Task: estimate the r2SCAN-L result for GaAl5AuLa (No. 99).
Answer: near-Fermi-level density of states (DOS, window half-width ≈ 0.4 eV) 0.275 states/eV per atom

Q: What does r2SCAN+SOC give for a neutral ruthenium-on-yttrium antisite in Ru4YLa (No. 216) (24-atom cell)?
A: The near-Fermi-level density of states (DOS, window half-width ≈ 0.4 eV) is 1.357 states/eV per atom.

Q: What does DFT-PBEsol give for Pd5ScTe (No. 123)?
A: The near-Fermi-level density of states (DOS, window half-width ≈ 0.4 eV) is 0.372 states/eV per atom.

Q: What does r2SCAN+rVV10 give for an indium atom occupying an antimony lattice site in Rh7Yb4Sb6 (No. 229) (1 in 24)?
A: The near-Fermi-level density of states (DOS, window half-width ≈ 0.4 eV) is 3.667 states/eV per atom.

Q: What does r2SCAN+SOC give for an indium atom occupying a germanium lattice site in Ti4C3Ge MAX phase (25% In)?
A: The near-Fermi-level density of states (DOS, window half-width ≈ 0.4 eV) is 0.274 states/eV per atom.

Task: estimate the DFT-PBEsol result for Se substituting for O in rutile VO2 (P42/mnm) (12.5% Se) (remark: doubtful: this method may have relaxed the cell to another structure than the given one).
Answer: near-Fermi-level density of states (DOS, window half-width ≈ 0.4 eV) 0.583 states/eV per atom, spin polarization P close to the Fermi level 35.04 %, total spin moment per cell 2.332 μB and max. atomic spin moment m_s 1.018 μB

Q: What does DFT-PBEsol give for Li3BaTa4O12 (Im-3) (remark: doubtful: the average over energy may be far from the value at the Fermi level itself, and can even change the other way)?
A: The near-Fermi-level density of states (DOS, window half-width ≈ 0.4 eV) is 0.137 states/eV per atom.

Task: estimate the DFT-r2SCAN result for Hf2ZrPdNiCuAl3 (Pm).
Answer: near-Fermi-level density of states (DOS, window half-width ≈ 0.4 eV) 0.538 states/eV per atom and E_mix (ref. Zr3PdNiCuAl3 and Hf3PdNiCuAl3, both P-6) -0.348 meV/atom

Q: What does DFT (LDA) give for TaSc4N5 (No. 71)?
A: The near-Fermi-level density of states (DOS, window half-width ≈ 0.4 eV) is 0.199 states/eV per atom.

Q: What does DFT-PBEsol give for InZr3N (No. 63)?
A: The near-Fermi-level density of states (DOS, window half-width ≈ 0.4 eV) is 0.598 states/eV per atom.

Task: estimate the r2SCAN+D3(BJ)+SOC result for CuTi5Sb3 (No. 193).
Answer: near-Fermi-level density of states (DOS, window half-width ≈ 0.4 eV) 0.675 states/eV per atom

Q: What does TM give for Ga substituting for Zr in Co2ZrSi2 (I4/mmm) (1 in 5)?
A: The near-Fermi-level density of states (DOS, window half-width ≈ 0.4 eV) is 0.547 states/eV per atom.

Q: What does DFT-r2SCAN give for a neutral iron-on-gallium antisite (next to 4 Fe and 8 Rh) in Ga2AuRh4Fe (No. 123) (32-atom cell) (remark: doubtful: it relaxed to a cell whose proportions differ from the given one's by over 8%)?
A: The near-Fermi-level density of states (DOS, window half-width ≈ 0.4 eV) is 0.477 states/eV per atom, the spin polarization P close to the Fermi level is -31.71 %, the total spin moment per cell is 24.96 μB and the max. atomic spin moment m_s is 3.454 μB.

Task: estimate the optB86b-vdW result for a neutral indium-on-platinum antisite in InPtMg2Sr (No. 107) (25-atom cell).
Answer: near-Fermi-level density of states (DOS, window half-width ≈ 0.4 eV) 0.533 states/eV per atom

Q: What does SCAN+rVV10 give for Pb substituting for Sn (site 4 of 4) in Ag9Cu3Sn4 (Pm) (1 in 8) (remark: doubtful)?
A: The near-Fermi-level density of states (DOS, window half-width ≈ 0.4 eV) is 0.282 states/eV per atom.

Q: What does HISS give for a copper atom occupying a gold lattice site in AuYLaSi3 (No. 69) (1 in 4)?
A: The near-Fermi-level density of states (DOS, window half-width ≈ 0.4 eV) is 0.264 states/eV per atom.

Task: estimate the MS0 result for a phosphorus atom occupying a nitrogen lattice site (next to 4 Hf, 1 V and 1 W) in WV2HfN2 (No. 99) (12.5% P).
Answer: near-Fermi-level density of states (DOS, window half-width ≈ 0.4 eV) 0.535 states/eV per atom

Q: What does HISS give for Al2Ga2Sr3 (No. 12)?
A: The near-Fermi-level density of states (DOS, window half-width ≈ 0.4 eV) is 0.400 states/eV per atom.

Task: estimate the DFT-HSE06 result for a neutral vacant yttrium site (site 5 of 5) in ZrY14La (No. 123) (32-atom cell).
Answer: near-Fermi-level density of states (DOS, window half-width ≈ 0.4 eV) 1.311 states/eV per atom

Task: estimate the DFT-PBEsol result for MgFe2Pd9 (P4/mmm).
Answer: near-Fermi-level density of states (DOS, window half-width ≈ 0.4 eV) 0.859 states/eV per atom, spin polarization P close to the Fermi level -25.37 % and max. atomic spin moment m_s 3.260 μB

Q: What does DFT-HSE06 give for a titanium atom occupying a tantalum lattice site (site 3 of 3) in WTa3O6 (No. 146) (1 in 12) (remark: doubtful: the cell isn't fully relaxed)?
A: The near-Fermi-level density of states (DOS, window half-width ≈ 0.4 eV) is 0.209 states/eV per atom.

Task: estimate the DFT-r2SCAN result for a titanium atom occupying a hafnium lattice site in SnCuHf (No. 186) (1 in 12).
Answer: near-Fermi-level density of states (DOS, window half-width ≈ 0.4 eV) 0.367 states/eV per atom

Task: estimate the DFT-r2SCAN result for a neutral silicon-on-cobalt antisite in ThCr2Si2-type Co2SrSi2 (No. 139) (25-atom cell).
Answer: near-Fermi-level density of states (DOS, window half-width ≈ 0.4 eV) 0.517 states/eV per atom

Q: What does HISS give for a neutral vacant carbon site (next to 1 Ge and 3 Si) in Ge6Si5C3 (No. 8) (28-atom cell)?
A: The near-Fermi-level density of states (DOS, window half-width ≈ 0.4 eV) is 0.087 states/eV per atom.

Task: estimate the DFT-HSE06 result for Co substituting for Pd (next to 3 Ag, 6 Pd and 5 Sc) in Sc3Pd4Ag (R-3m) (1 in 16).
Answer: near-Fermi-level density of states (DOS, window half-width ≈ 0.4 eV) 0.484 states/eV per atom

Task: estimate the vdW-DF2 result for LaPtNiAl (R3m).
Answer: near-Fermi-level density of states (DOS, window half-width ≈ 0.4 eV) 0.589 states/eV per atom

Q: What does SOGGA11 give for Mn2HfO3 (No. 190)?
A: The near-Fermi-level density of states (DOS, window half-width ≈ 0.4 eV) is 0.485 states/eV per atom, the spin polarization P close to the Fermi level is -6.63 %, the max. atomic spin moment m_s is 3.633 μB and the E_mix (ref. HfO and MnO, both P-62m) is -207.7 meV/atom.

Q: What does r2SCAN+rVV10 give for Nb4Ag3 (P6/mmm)?
A: The near-Fermi-level density of states (DOS, window half-width ≈ 0.4 eV) is 0.901 states/eV per atom.

Task: estimate the vdW-DF result for a neutral vacant tantalum site (site 1 of 2) in W2Ta3N5 (No. 187) (40-atom cell).
Answer: near-Fermi-level density of states (DOS, window half-width ≈ 0.4 eV) 0.327 states/eV per atom

Task: estimate the r2SCAN+D3(BJ)-ATM+SOC result for a neutral vacant lanthanum site (3-fold site) in La8Ge5Sn (No. 82) (28-atom cell).
Answer: near-Fermi-level density of states (DOS, window half-width ≈ 0.4 eV) 0.623 states/eV per atom

Task: estimate the DFT (LDA) result for Pd6BC (P312).
Answer: near-Fermi-level density of states (DOS, window half-width ≈ 0.4 eV) 0.427 states/eV per atom

Q: What does mBEEF give for NbHf4C2N3 (No. 8)?
A: The near-Fermi-level density of states (DOS, window half-width ≈ 0.4 eV) is 0.269 states/eV per atom.